DFT results

TaB2 (P6/mmm), added Al atom, having taken the site of one B, which it pushed off by DFT-r2SCAN → atomic magnetic moment of aluminum 0 μB, defect relaxation volume 22.2 Å³, nearest Al–B separation 1.98 Å